F on O's site next to Si on Hf's site in HfSiO4 in I41/amd (in its lowest form at each charge) was studied in HSE06 (remark: not checked against measurements), where its lowest principal elastic dipole moment at charge -1 and E_F = E_v (positive sign: defect expands the lattice) equals 9.5 eV, its intermediate principal value of the force dipole tensor (elastic dipole, positive for dilation of the crystal) in the -1 charge state, E_F at the valence band top equals 14.1 eV and its maximum eigenvalue of the elastic dipole tensor P_ij for q = -1 and E_F = E_VBM (positive = expansive) equals 16.8 eV.

Within rev-vdW-DF2, an ordered monolayer of the thiol C11H22S (R-SH → RS* + ½ H2, R = undec-10-enyl) on bare Ag(111) surface (remark: not checked against measurements; without the metal adatoms that real thiolates bind; a small difference, which magnifies errors) is found to have a reaction energy per additional molecule as coverage goes from 3.97 to 4.63 nm⁻² (negative if favourable) of -1.6 eV and a reaction energy per additional molecule as coverage goes from 4.63 to 5.56 nm⁻² (negative if favourable) of -0.9 eV.

a slab model of the antipolar orthorhombic Pbca Hf₀.₅Zr₀.₅O₂ (011) surface (free-standing, 8 cation layers) (10.0 x 5.2 x 5.1 Å reference cell for hkl, interleaved Hf and Zr planes, top and bottom surfaces each with 3 H₂O adsorbed per 73 Å² cell) was studied in r2SCAN+rVV10 (remark: not checked against measurements; sensitive to the arrangement of H; the k-mesh can miss a band edge), where its bulk-referenced EA on the higher-vacuum-level side of the slab equals 2.39 eV and its electron affinity (EA) based on the bulk conduction band edge, on the side where the vacuum level is lower equals 2.28 eV.

Within HSE06 on r2SCAN geometries, cubic ZnS (F-43m) with Cl on 6.25% of the S sites (1.6×10²¹ cm⁻³) (periodic array of neutral dopants, at the undoped r2SCAN lattice, no spin-orbit coupling) (remark: not checked against measurements) is found to have a cell volume times rms matrix element of the dopant potential between conduction states separated by 1.17 Å⁻¹ and lying 1.21 eV from the band edge of 41 eV Å³.

Within r2SCAN, an O atom (bonded to 3 In and 1 Zn; 3.92 Å from the defect) at interstitial H (charge -1; as H on metal; nearest metals Zn at 1.7 Å, In at 1.9 Å, Zn at 2.5 Å, Ga at 2.9 Å and In at 3.2 Å) in amorphous InGaZnO_x (In/Ga/Zn molar ratio 5/1/3) (remark: not checked against measurements; a learned potential made the glass; usually not the lowest form at this charge; without the cell's charged background, about 0.2 eV higher per unit of positive charge; with the core hole its sign may differ) is found to have an initial-state ΔBE(O 1s) vs. the O mean in the defect-free film of 0.23 eV and an initial-state ΔBE(O 1s) vs. the same atom without the defect of 0.04 eV.

Within HSE06, the Co interstitial in Zn₄SeS₃ in P4̄3m, cubic (alloy with ordered site occupancies) (remark: a lower state may be missing; this method missed its lab check on levels) is found to have a zero-phonon energy for electron capture at a centre of charge +2 of 2.37 eV, a relaxation energy for electron capture in charge state +2 of 0.72 eV, an emission peak energy for radiative electron capture in charge state +2 of 1.65 eV and a free-to-bound emission linewidth at 300 K (electron capture in charge state +2) of 0.47 eV.

neutral hydrolysis of the Si–O bond in the Ti silicate model cluster Si(OH)₃-OTi(OH)₃ in water (associative mechanism, in pure water, 3 extra water molecules treated explicitly) was studied in LC-ωPBE-D3(BJ)/SMD//B3LYP-D4 (remark: this method missed its lab check; the change with temperature is unreliable; the metal has fewer neighbors than in many solids, so may react far more easily than its film; the metal may hold too few waters; forms with a further bridge, which can be much lower, were left out), where its log10 of the Eyring rate constant per bond (s⁻¹) in pure water at 80 °C equals 2.6 and its log10 of the Eyring rate constant per bond (s⁻¹) in pure water at 160 °C equals 2.8.

gaseous V(SiH3)Cl3 (name: trichloro(silyl)vanadium) was studied in G0W0@ωB97X-D3(BJ)//ωB97X-D3(BJ) (remark: not checked against measurements), where its binding energy of occupied level 13, counted from the highest, with levels of like energy grouped equals 13.3 eV, its binding energy of occupied level 14, counted from the highest, with levels of like energy grouped equals 13.4 eV, its binding energy of occupied level 15, counted from the highest, with levels of like energy grouped equals 14.1 eV, its binding energy of occupied level 16, counted from the highest, with levels of like energy grouped equals 14.1 eV, its binding energy of occupied level 17, counted from the highest, with levels of like energy grouped equals 18.2 eV and its binding energy of occupied level 18, counted from the highest, with levels of like energy grouped equals 24.8 eV.

An ordered alloy with Sb on 1 of 8 As sites in GaAs in F-43m (neutral Ga8As7Sb cell of symmetry F-43m, in tension along [111], other stresses relaxed) was studied in r2SCAN, where its ε_trans along [11̄0] at ε_axial = +1% equals -0.2 %, its ε_trans along [11̄0] at ε_axial = +2.5% equals -0.4 %, its ε_trans along [11̄0] at ε_axial = +5% equals -0.7 %, its ε_trans along [11̄0] at ε_axial = +7.5% equals -1.0 %, its ε_trans along [11̄0] at ε_axial = +10% equals -1.2 % and its ε_trans along [11̄0] at ε_axial = +12.5% equals -1.3 %.

HBr on rutile GeO₂(110) with a fluorinated surface of 5.6 terminal and 5.6 bridging F per nm² (undissociated, 0.93 molecules/nm²) was studied in r2SCAN+rVV10, where its total Bader charge summed over the adsorbate atoms, net of nuclear charge equals 0.04 e and its E_vac(after adsorption) − E_vac(before adsorption) equals 0.09 eV.

Within r2SCAN, vanadium (V, which isn't a vacancy) on Zr's site in monoclinic ZrO2 in P21/c (net spin 1 μB at charge 0 and 2 μB at charge -1) (remark: the host also self-traps holes; such barriers missed their lab check, and real ones can be far lower) is found to have a hole capture barrier from Marcus theory (initial charge state -1) of 0.31 eV.

Within HSE06, the Ag interstitial in 4H-SiC in P6₃mc, hexagonal (4H polytype, charge 0, spin 1/2, about Cs symmetry, nucleus: C with 4 Si at 1.88 to 1.90 Å, 2.88 Å from the atom with the most spin, mean of 2 alike) (remark: this charge is never the stable one) is found to have a ¹³C hyperfine A-tensor eigenvalue closest to zero of 12.5 MHz, an intermediate-magnitude principal value of the ¹³C hyperfine tensor of 12.9 MHz, a ¹³C hyperfine principal value A_zz (largest in magnitude) of 21.8 MHz and a core contribution to A_iso(¹³C) of -2.29 MHz.

A surface Hf atom (bonded to 6 O; 1.5 Å below the adsorbate-free surface's top heavy atom) beside the adsorbed product of the step O-H* + (O)2HfCl2* → (O)3HfCl* + HCl (earlier: HfCl4 binds at O-H and loses Cl as HCl, then the grafted group loses Cl as HCl to another O-H) on HfO₂(001) (monoclinic, hydroxylated, bridging OH at 7.6 nm⁻²) (areal coverage of 0.95 per square nanometer) was studied in r2SCAN ΔSCF on r2SCAN+rVV10 geometries (remark: its lab check passed, but had no case like this; the product may have lower forms; less sure for a transition metal in a compound), where its Hf 4f7/2 BE shift from the substrate signal equals -0.24 eV, its initial-state component of the Hf 4f7/2 binding energy shift with respect to the substrate line equals -0.43 eV and its Hf 4f7/2 final-state shift vs. the substrate line equals 0.19 eV.

Ge migration by the vacancy mechanism in Ti2AlN in P63/mmc (on Al's site, paired with a vacancy of Al) was studied in optB86b-vdW on r2SCAN geometries (remark: the same calculation in r2SCAN missed its lab check), where its diffusion activation energy at constant vacancy concentration equals 0.57 eV.

the reaction Al(CH3CH(CH2)CH3)2(Cp)* → Al(CH3CH(CH2)CH3)(Cp)* + CH3CH(CH2)CH3* on Al/Cu-terminated θ-CuAl2(101) was studied in rev-vdW-DF2, where its stretched Al-C bond length in the TS geometry (bond breaking) equals 2.25 Å, its transition-state imaginary-mode wavenumber with immobile slab atoms, sign dropped equals 42 cm-1, its net adsorbate charge at the transition state from Bader analysis equals -0.36 e and its E_ZPE(TS) − E_ZPE(IS) equals -0.01 eV.

atomic nitrogen adsorbate on unpassivated TiC(100) (surface concentration 0.82E14 cm-2) was studied in rev-vdW-DF2 (remark: the same calculation in r2SCAN+rVV10 missed its lab check; a bond of the surface opens), where its adsorption energy (negative if bound) equals -5.42 eV and its adsorption energy with respect to 1/2 N₂(g) equals -0.26 eV.

Within r2SCAN+rVV10, the reaction C2H5* + H* → C2H6(g) (recombinative desorption) at two neighbouring top atoms (Al-C2H5 and Al-H) on (0001) surface of AlN, hydrogen-terminated away from the reaction site (3/4 ML H, 1.00 nm² supercell) (remark: the saddle covers only part of the step) is found to have a zero-point energy difference between transition state and initial state of -0.08 eV.

the CH₃CHCH₂* → CH₃CCH₂* + H* step on the (001) face of Al/Cu-terminated η2-CuAl, indexed with b < c < a was studied in harmonic transition-state theory on RPBE//rev-vdW-DF2, where its log10 of the forward rate constant in s⁻¹ at 200 °C equals 0.9, its log10 of the forward rate constant in s⁻¹ at 300 °C equals 3.1, its log10 of the forward rate constant in s⁻¹ at 400 °C equals 4.6, its common logarithm of the rate constant of the back reaction in s⁻¹ per site, at 300 °C and unit coverages equals 8.2 and its log10 γ at 300 °C, γ = reaction probability per gas-surface collision equals -9.9.

Within r2SCAN+rVV10, diffusion of the Si self-interstitial along the coincidence interface of Si-terminated CoSi2(111) with two sheets of graphene (coincidence lattice of 3:7 surface meshes, azimuthal rotation 10.9°, graphene strained by 0.1% and 0.1%) (remark: the same calculation in r2SCAN missed its lab check; an idealized interface; the defect's lowest form includes an antisite, and might come apart) is found to have an energy of the defect at the boundary minus that of the same defect in bulk CoSi₂ of -1.53 eV.

Within DD-PBE0 on HSE06 geometries, Os on Sn's site in rutile SnO2 in P42/mnm (charge +3, spin 1/2, about D2h symmetry, nucleus: O with 1 Os at 1.85 Å and 2 Sn at 2.26 to 2.27 Å, 1.85 Å from the atom with the most spin, mean of 2 alike) is found to have an isotropic ¹⁷O hyperfine constant A_iso of 1.38 MHz, an anisotropic ¹⁷O hyperfine coupling constant b (A∥ = a + 2b) of 2.40 MHz, a ¹⁷O quadrupole coupling constant of -2.50 MHz and a site spin magnetisation (Voronoi-cell integration) of -0.019 electrons.

Within HSE06 + one-dimensional multiphonon theory, N substituting for O neighboring the F interstitial in quartz (SiO₂) in P3₂21, trigonal (M_tot = 1 μ_B at q = +1, M_tot = 0 μ_B at q = 0) (remark: from an extrapolated curve; such values missed their lab check badly, and real capture can be far faster) is found to have a hole capture cross section by direct multiphonon emission at 300 K for the defect in charge state 0 of 7.1e-16 cm², a hole capture cross section by direct multiphonon emission at 150 K for the defect in charge state 0 of 9.8e-16 cm², a hole capture cross section by direct multiphonon emission at 450 K for the defect in charge state 0 of 5.8e-16 cm², a hole capture coefficient C_p at 300 K by direct multiphonon capture, initial charge state 0 of 4e-09 cm³/s and an E_a of the hole-capture cross-section σ_p(T) around 300 K (initial charge state q = 0) of -0.01 eV.

Within ωB97M-V/SMD//B3LYP-D4, TS2 for Si–N cleavage in Si(CH₂SiH₃)(OH)₂-NHSiH₃ (SiCN cluster model) by H₃PO₄ + H₃O⁺ in water (3 further explicit waters, etchant at 1 mol/L, its parts already together, associative path; at this point: Si-N breaks) is found to have a Si-N Wiberg bond order (bond to the leaving group) of 0.15, a q_IAO(central Si) of 1.79 e and an IAO charge on the leaving N of -0.99 e.

Vanadium substituting for Al in InAl₃As₄ in P4̄3m, cubic (alloy with ordered site occupancies) was studied in DD-RSH-CAM (remark: this method missed its lab check on levels), where its 300 K emission peak width (FWHM) for capture of a VBM hole by the -1 charge state equals 0.26 eV.

A substitutional Au impurity in cubic diamond (C) (M_tot = 3 μ_B at q = 0, M_tot = 2 μ_B at q = -1) was studied in HSE06 (remark: such values missed their lab check), where its free-to-bound emission linewidth at 0 K (electron capture in charge state 0) equals 0.15 eV and its 0 K emission peak width (FWHM) for capture of a VBM hole by the -1 charge state equals 0.19 eV.